Formula; Space group; System; Method; Remark; Phonon frequency (below which 50% of the heat is carried) [THz]; Phonon mean free path (below which 50% of the heat is carried) [nm]
3C-SiC; F4̄3m; Asᵢ, defect charge +5, conc. 1E20 cm-3, temp. 300 K, relaxation-time approx., w/o free-carrier scattering; HSE06 (partly with r²SCAN force constants) + T-matrix and Boltzmann transport; "the same calculation in r2SCAN missed its lab check on dopants that give free carriers; the defect's scattering is probably a little low; may not be converged in the phonon mesh"; 1.9; 3000